HSE06 run on ZnBeSe2 (space group Pmc2_1) finished: energy of formation = -0.9 eV per atom
r2SCAN run on ZrTaRu2 (space group Fm-3m) finished: energy of formation = -0.5 eV per atom
r2SCAN run on Sr2Pd (space group R-3m) finished: energy of formation = -0.4 eV per atom
r2SCAN run on CaSn2F6 (space group Pnnm) finished: energy of formation = -3.0 eV per atom
r2SCAN run on RbLi2Re3O12 (space group R-3) finished: energy of formation = -2.0 eV per atom
r2SCAN run on La4O4BrCl3 (space group P4mm) finished: energy of formation = -3.5 eV per atom
r2SCAN run on NbNi2Rh (space group Pmmn) finished: energy of formation = -0.4 eV per atom
r²SCAN+rVV10 run on TiTa6W (space group R3m) finished: energy of formation = 0.0 eV per atom
PBEsol run on Cs2PdSe2 (space group Immm) finished: energy of formation = -0.9 eV per atom
PBEsol run on LiMgAgSn (space group F-43m) finished: energy of formation = -0.3 eV per atom
HSE06 run on Hg2WTe2O8 (space group P-1) finished: energy of formation = -1.1 eV per atom
r2SCAN run on Tl3SbS3 (space group R3m) finished: energy of formation = -0.4 eV per atom